{"compound": "Ge1 O5 Sn1 Sr1", "space_group": "No. 15", "system": "neutral O interstitial, 32-atom cell, chemical potentials of the pure elements", "method": "HSE06", "remark": "doubtful: it includes the strain energy of another functional's geometry", "formation energy [eV]": 2.19}
{"compound": "Al5NAs4", "space_group": "Cm", "system": "neutral As-on-Al antisite (site 2 of 5), 50-atom cell, from the pure elements", "method": "HSE06", "remark": "doubtful: it includes the strain energy of another functional's geometry", "formation energy [eV]": 2.79}
{"compound": "C1 Ge6 Si7", "space_group": "No. 146", "system": "neutral O interstitial, 28-atom cell, chemical potentials of the pure elements", "method": "WC", "remark": "doubtful: it includes the strain energy of another functional's geometry", "formation energy [eV]": -2.00}
{"compound": "intermetallic V2CrMn", "space_group": "No. 225", "system": "neutral vanadium-on-Cr antisite defect, 32-atom cell, chemical potentials of the pure elements", "method": "HSE06", "remark": "doubtful: it includes the strain energy of another functional's geometry", "formation energy [eV]": -0.73}
{"compound": "ordered In0.625Al0.375As", "space_group": "No. 8", "system": "neutral As monovacancy (site 5 of 8), 32-atom cell, chemical potentials of the pure elements", "method": "r2SCAN", "remark": "doubtful: it includes the strain energy of another functional's geometry", "formation energy [eV]": 3.29}
{"compound": "intermetallic VNi5In", "space_group": "No. 123", "system": "neutral In-on-vanadium antisite defect, 28-atom cell, chemical potentials of the pure elements", "method": "PET-OMat-S (machine-learned potential)", "formation energy [eV]": 1.38}
{"compound": "Sc5As3 (scandium arsenide)", "space_group": "No. 193", "system": "neutral As interstitial, 32-site supercell, μ_As at the As-rich limit", "method": "PET-OMat-S (machine-learned potential)", "formation energy [eV]": -1.33}
{"compound": "In2Al2PSb3", "space_group": "P-4m2", "system": "neutral Sb-on-P antisite, 32-atom cell, from the pure elements", "method": "HSE06", "remark": "doubtful: it includes the strain energy of another functional's geometry", "formation energy [eV]": 0.12}